Computed values

With r2SCAN+rVV10, we obtain for C<sub>14</sub>H<sub>14</sub>O<sub>2</sub>S (Pc) a single-crystal elastic constant C11 of 18.9 GPa, a single-crystal elastic constant C12 of 8.7 GPa, a single-crystal elastic constant C13 of 6.2 GPa, a single-crystal elastic constant C22 of 17.2 GPa, a single-crystal elastic constant C23 of 6.6 GPa and a single-crystal elastic constant C33 of 20.4 GPa.

With DFT-r2SCAN, we obtain for ZrAuAl<sub>2</sub> (Cmcm) a volume-normalized absorption cross section of a small nanosphere in water (400–700 nm) of 13 μm²/μm³ and a volume-normalized absorption cross section of a small nanosphere in water (700–1350 nm) of 4.9 μm²/μm³.

Calculations on ErScS<sub>3</sub> (Pnma) with DFT-r2SCAN (remark: 4f levels left out) yield a calculated bandgap of 2.1 eV.

Calculations on RbV<sub>2</sub>SbO<sub>8</sub> (C2/m) with DFT-r2SCAN yield a cell volume per atom of 17 Å3/atom.

Calculations on ScHf<sub>3</sub>Rh<sub>12</sub> (P4/mmm) with DFT-r2SCAN yield a bulk modulus B<sub>0</sub> of 230 GPa.

Calculations on ReCO<sub>4</sub>N<sub>3</sub>H<sub>6</sub> (P-1) with r2SCAN+rVV10 shifted to the HSE06 gap yield a refractive index at 589 nm for light polarized at 50° to b of 1.75, a real part of the refractive index at 589 nm with the electric field 40° off the a axis of 1.87 and a n (λ = 589 nm, E at 3° to c) of 1.87.

With DFT-HSE06, we obtain for CsTl(BH<sub>4</sub>)<sub>2</sub> (R-3m) a calculated direct gap E<sub>g</sub>^dir of 5.63 eV, a calculated electronic band gap E<sub>g</sub> with SOC included of 5.21 eV and a calculated minimum direct band gap with spin-orbit coupling of 5.21 eV.

With DFT-r2SCAN, we obtain for La<sub>5</sub>Co<sub>2</sub>Al<sub>3</sub> (Cmcm) a shortest Co–Al bond length of 2.44 Å, a shortest La–Co bond length of 2.65 Å and a shortest La–Al bond length of 3.20 Å.

Calculations on TlTe<sub>2</sub>O<sub>6</sub> (Fd-3m) with DFT-r2SCAN yield a formation energy from the elements of -1.0 eV atom⁻¹.

With DFT-r2SCAN, we obtain for ScMgPd (I4mm) a CIE 1976 lightness of 75, a colour parameter a* of 2, a yellowness (b*) of 4 and a C*<sub>ab</sub> of 5.

With DFT-r2SCAN, we obtain for V<sub>4</sub>Cr<sub>3</sub>Ir (P4/mmm) a mean atomic spin moment of vanadium including its induced spin density of 0.99 μ_B.

With DFT-r2SCAN, we obtain for YNi<sub>4</sub>Cu<sub>8</sub> (I4/mmm) a CIE 1976 lightness of 81, a colour parameter a* of 0.00, a yellowness (b*) of 1 and a C*<sub>ab</sub> of 1.

Calculations on Rb<sub>3</sub>SmHo<sub>2</sub>Te<sub>6</sub> (C2/m) with r2SCAN+rVV10 yield a formation energy from the elements of -1.6 eV atom⁻¹.

Calculations on titanium niobium oxide (TiNb<sub>2</sub>O<sub>7</sub>) (P1) with DFT-r2SCAN yield an electron band mass of 1.00 m_e.

With r2SCAN+rVV10 shifted to the HSE06 gap, we obtain for Rb<sub>3</sub>Ca<sub>2</sub>Br<sub>3</sub>Cl<sub>4</sub> (Immm) a direct absorption onset at α = 1 μm⁻¹ of 6.03 eV, a calculated absorption threshold measured from the band-gap energy of 0.35 eV, a direct absorption onset at α = 10 μm⁻¹ of 6.76 eV, an α<sub>dir</sub>(589 nm) of 0.00 per μm and an ideal solar cell efficiency for a 0.5 μm thick absorber with direct absorption only of 0.0 %.

Calculations on Cu2AuSbS4 (I-42m) with DFT-HSE06 yield a calculated direct gap E<sub>g</sub>^dir of 0.31 eV, a calculated electronic band gap E<sub>g</sub> with SOC included of 0.29 eV and a calculated minimum direct band gap with spin-orbit coupling of 0.29 eV.

Calculations on AgFeSi<sub>2</sub>O<sub>6</sub> (C2/c) with r2SCAN+U yield a hole effective mass at 22° from the c* axis of 3.1 m_e and an effective mass of holes at an angle of 2° to [10−1] of 18 m_e.

With DFT-HSE06, we obtain for Ti<sub>2</sub>ON<sub>2</sub> (P1) a calculated direct gap E<sub>g</sub>^dir of 2.02 eV and a calculated electronic band gap E<sub>g</sub> with SOC included of 2.02 eV.

Calculations on Ti<sub>3</sub>InCN (P-3m1) with DFT-r2SCAN yield a n(C 2p) per atom summed over filled states of 3.4, an occupied C 2p band center relative to the Fermi level of -3.45 eV, a n(N 2p) per atom summed over filled states of 4.2 and an occupied N 2p band center relative to the Fermi level of -5.69 eV.

With DFT-r2SCAN, we obtain for Nb<sub>2</sub>VSb (Ama2) a shortest Nb–V bond length of 2.57 Å, a Nb–Nb nearest-neighbor distance of 2.60 Å and a shortest V–Sb bond length of 2.84 Å.

Calculations on Sc<sub>2</sub>FeSnSi (C2/m) with DFT-r2SCAN yield a net magnetic moment μ of 0.0 μB per atom.

With r2SCAN+rVV10 shifted to the HSE06 gap, we obtain for GdDyH<sub>2</sub>I<sub>4</sub> (P-6m2) a long-wavelength index of refraction of 2.24, an electronic part of the relative permittivity (ε<sub>el</sub>) of 5.00, an index of refraction at 589 nm of 2.31, a zero-frequency electronic birefringence Δn(0) of 0.018, a birefringence at 589 nm of 0.026 and an Abbe number V<sub>d</sub> of 22.

With r2SCAN+U, we obtain for Sr<sub>4</sub>CaYCu<sub>4</sub>Co<sub>2</sub>O<sub>14</sub> (C2/m) a saturation magnetization of 0.25 T and a spin polarization P at the Fermi energy of 65 %.

Calculations on Ni7Cu3 (C2/m) with DFT-r2SCAN yield a partial DOS of Ni 3d states at E<sub>F</sub> per eV and Ni atom of 0.88 and a partial DOS of Cu 3d states at E<sub>F</sub> per eV and Cu atom of 0.21.

Calculations on Ba<sub>2</sub>Pd<sub>3</sub>SnSb<sub>4</sub> (P-4m2) with r2SCAN+rVV10 yield a ρ of 7.74 g/cm^3.

Calculations on CoNi3 (Pmm2) with DFT-r2SCAN yield a ρλ along the worst axis of 7.01 ×10⁻¹⁶ Ω m² and a degree of spin polarization of the current of 57 %.

With DFT-HSE06, we obtain for K<sub>2</sub>CoCl<sub>4</sub>F<sub>2</sub> (C2/m) a calculated bandgap of 1.8 eV.

Calculations on Ca<sub>2</sub>MgPtO<sub>6</sub> (P2<sub>1</sub>/c) with DFT-r2SCAN yield a formation energy from the elements of -2.1 eV atom⁻¹.

Calculations on CsSbO3 (R-3) with DFT-HSE06 yield a calculated direct gap E<sub>g</sub>^dir of 4.59 eV, a calculated electronic band gap E<sub>g</sub> with SOC included of 4.39 eV and a calculated minimum direct band gap with spin-orbit coupling of 4.56 eV.

Calculations on beryllium phosphate (Be<sub>3</sub>(PO<sub>4</sub>)<sub>2</sub>) (C2/c) with DFT-r2SCAN yield a bulk-to-shear modulus ratio of 1.53, a longitudinal elastic wave velocity (v<sub>l</sub>) of 8.59 km s⁻¹, a transverse speed of sound of 5.08 km s⁻¹, a Debye sound velocity v<sub>D</sub> of 5.62 km s⁻¹, a θ<sub>D</sub> of 786 K and a lower limit of lattice thermal conductivity of 2.3 W/mK.

Calculations on GdRh<sub>4</sub>Cd (F-43m) with DFT-r2SCAN yield a volume-normalized absorption cross section of a small nanosphere in water (400–700 nm) of 16 μm²/μm³ and a volume-normalized absorption cross section of a small nanosphere in water (700–1350 nm) of 3.5 μm²/μm³.

With r2SCAN+rVV10 shifted to the HSE06 gap, we obtain for C3H9Br3P2 (P21/c) a direct absorption onset at α = 1 μm⁻¹ of 3.49 eV, a calculated absorption threshold measured from the band-gap energy of 0.03 eV, a direct absorption onset at α = 10 μm⁻¹ of 3.64 eV, an α<sub>dir</sub>(589 nm) of 0.00 per μm and an ideal solar cell efficiency for a 0.5 μm thick absorber with direct absorption only of 1.3 %.